Computed values

Be<sub>2</sub>BPN<sub>4</sub> in I-42m by hybrid DFT (HSE06) => formation energy per atom -1.09 eV per atom
Pd<sub>2</sub>As in P-62m by DFT (r2SCAN) => formation energy per atom -0.36 eV per atom
NaAlTe2 in I4/mcm by DFT (r2SCAN) => calculated band gap 1.78 eV
WB in P6<sub>3</sub>/mmc by DFT (r2SCAN) => total magnetic moment per atom 0.00 μ_B/atom
Ga<sub>2</sub>SrP<sub>2</sub> in P2/m by hybrid DFT (HSE06) => calculated direct gap E<sub>g</sub>^dir 1.25 eV
(10-14) VLiCl<sub>6</sub> surface in R-3 by r2SCAN+rVV10 (remark: may be polar) => specific surface energy 0.24 J m⁻²
Tc<sub>5</sub>Si<sub>3</sub> in P4/mmm by linear response in r2SCAN => λ 0.51
Nb<sub>5</sub>B<sub>4</sub>N<sub>2</sub> in Immm by DFT (r2SCAN) => ρ 7.68 g/cm^3, ΔE vs. competing phases 21 meV per atom, atomization energy per atom 7.06 eV per atom, DOS at the Fermi level 0.21 per eV per atom
SnZn<sub>2</sub>P<sub>2</sub>Te in I-4m2, temperature: 300 by Boltzmann equation in PET-MAD, on a structure that the potential relaxed and DFT didn't => MLIP-BTE fraction of phonon thermal conductivity arising from intermode tunneling at 300 K 0.00 %, 4ph share of the total scattering rate of heat-carrying phonons at 300 K (phonon BTE with an ML potential) 15.0 %, thermal-conductivity-weighted median phonon mean free path at 300 K from the BTE with a machine-learning interatomic potential 252.5 nm, MLIP lattice thermal conductivity in the a direction at 300 K from the phonon BTE 23.45 W/(m K), κ<sub>L</sub> along b at 300 K (BTE, MLIP) 23.45 W/(m K), c-axis lattice thermal conductivity at 300 K from the Boltzmann transport equation with a machine-learned potential 13.99 W/(m K)
Ag<sub>4</sub>Ca<sub>3</sub>I<sub>10</sub> in P-1 by DFT (r2SCAN) => ρ 4.59 g/cm^3, atomization energy per atom 2.89 eV per atom
Ti<sub>2</sub>Ba<sub>2</sub>KH<sub>3</sub>O<sub>4</sub> in I4/mmm by DFT (r2SCAN) => total magnetic moment per atom 0.00 μ_B/atom
Fe<sub>3</sub>Sr<sub>2</sub>O<sub>3</sub>Se<sub>2</sub> in Pbam by hybrid DFT (HSE06) => calculated band gap 3.22 eV